At the r2SCAN+rVV10 level, the etch step (*O)2Si(OH)2 + H2O(g) + H2O(g) → (*O)Si(OH)3 + *OH + H2O(g) (H2O breaking the Si-O back bond, with a second H2O as the proton's relay; once the site has reacted with 1 H2O) on α-cristobalite SiO2(101) with 4.9 NH2 per nm² (1.63 nm² cell) (remark: the surface is metastable, as it has a lower form) shows a Si-O distance at the transition state (a bond that the reaction forms) of 1.72 Å, a transition-state O-H distance, shorter of the two bonds made of 1.02 angstrom, an O-H distance at the TS (longer of the two bonds formed) of 1.35 angstrom, a transition-state O-H bond length, shorter of the two bonds broken of 1.13 angstrom, an O-H bond length at the saddle point, longer of two broken bonds of 1.53 angstrom and a scissile Si–O bond length in the transition structure of 1.88 angstrom.